Calculated properties

With PBEsol ΔSCF on r²SCAN+rVV10 geometries, we obtain for a surface Ta atom (bonded to 10 Ta, and to F and W of the adsorbate; level with the adsorbate-free surface's top heavy atom) beside reacted WF6 (split into F4W (on Ta) and 2 × F (on Ta)) on clean (110) surface of tantalum (surface coverage 0.81 nm⁻²) (remark: its lab check passed, but had no case like this; other products may be lower) a BE(Ta 4f7/2) relative to the Fermi edge with single-line experimental calibration of 22.07 eV and a binding energy offset of the tantalum 4f7/2 photoemission peak from the substrate's own peak of 0.51 eV.